Calculations on HfZrV₂Ge₂ (I4mm) with r²SCAN yield a heat of formation of -0.71 eV atom⁻¹.
Calculations on MoIrGe (Imma) with rVV10 (remark: doubtful: it includes the strain energy of another functional's geometry) yield a heat of formation of 0.04 eV atom⁻¹.
With HSE06, we obtain for CaMgIn₂ (Fm-3m) a heat of formation of -0.33 eV atom⁻¹.
Calculations on W₂RuNi (Pmm2) with PBEsol yield a heat of formation of 0.05 eV atom⁻¹.
With MACE-MPA-0+D3(BJ) (machine-learned potential), we obtain for Zn₂CdHg₃O₆ (P1) a heat of formation of -0.88 eV atom⁻¹.
Calculations on Ca₂PdPt₃ (R-3m) with HSE06 yield a heat of formation of -0.96 eV atom⁻¹.
With HSE06, we obtain for CuInGe2O6 (R3) a heat of formation of -1.31 eV atom⁻¹.
Calculations on WP4 (C2/m) with r²SCAN yield a heat of formation of -0.23 eV atom⁻¹.
Calculations on Sr₂Si₃GeO₁₀ (P-1) with r²SCAN yield a heat of formation of -2.88 eV atom⁻¹.
With SevenNet-0 (machine-learned potential), we obtain for K2MgGeSe4 (I-42m) a heat of formation of -0.98 eV atom⁻¹.
Calculations on stannite Cu₂ZnSiSe₄ with PET-MAD-S 1.6 (machine-learned potential) yield a heat of formation of -0.49 eV atom⁻¹.
With PBEsol, we obtain for LiMg₂Hf₃Ir₆ (Immm) a heat of formation of -0.72 eV atom⁻¹.
With PBEsol, we obtain for BaCa4O5 (C2/m) a heat of formation of -2.92 eV atom⁻¹.
With SevenNet-l3i5 (machine-learned potential), we obtain for Fe4RuIrAl6 (I4/mmm) a heat of formation of -0.54 eV atom⁻¹.
With PBEsol, we obtain for NaLaYAg (P4mm) a heat of formation of 0.01 eV atom⁻¹.
Calculations on I₃F (Cmc2₁) with PBEsol+D3(BJ) yield a heat of formation of -0.86 eV atom⁻¹.
Calculations on Al6NP5 (Pmm2) with r²SCAN+D3(BJ)-ATM yield a heat of formation of -0.75 eV atom⁻¹.
Calculations on VZrCrRu (P4mm) with MACE-MPA-0 (machine-learned potential) yield a heat of formation of -0.16 eV atom⁻¹.
With PBEsol+SOC, we obtain for CaLaPdCu (Amm2) (remark: doubtful: it includes the strain energy of another functional's geometry) a heat of formation of -0.42 eV atom⁻¹.
Calculations on Mo₃Cu (Pm-3n) with mBEEF yield a heat of formation of 0.16 eV atom⁻¹.
Calculations on Ca₃BAsO₃ (P6₃/mmc) with SOGGA (remark: doubtful: it includes the strain energy of another functional's geometry) yield a heat of formation of -2.38 eV atom⁻¹.
With r²SCAN, we obtain for YPtPdIn (F-43m) a heat of formation of -0.97 eV atom⁻¹.
Calculations on AlCoCuNi (Pmmm) with PBEsol yield a heat of formation of -0.27 eV atom⁻¹.
With PET-MAD-S 1.6 (machine-learned potential), we obtain for Nb₆RuAlC₄ (P-6m2) a heat of formation of -0.60 eV atom⁻¹.